Simulation summary

rev-vdW-DF2 predicts that H2O* dissociation into OH* + H* on the Rh(211) surface at an acac coverage of 1.7 nm⁻² (1.78 nm² cell, acac: acetylacetonate) (remark: this method missed its lab check on clean surfaces' barriers) has a forward activation barrier from the adsorbed reactant of 0.90 eV and a reverse Ea relative to isolated adsorbed products of 1.15 eV.